[DFT (r2SCAN)] GaAlN2 (space group P4/nmm), +0.8% biaxial strain in the (001) plane: ΔE vs. the undeformed cell = 1.438 meV/atom, average in-plane stress (σ_xx + σ_yy)/2 (tensile > 0) = 3.399 GPa
[SevenNet-l3i5 (machine-learned potential)] NiCo3Rh2 (space group C2/m), uniaxially strained by +2% along [001]: ΔE vs. the undeformed cell = 2.050 meV/atom, stress along the uniaxial loading direction (positive for tension) = 2.817 GPa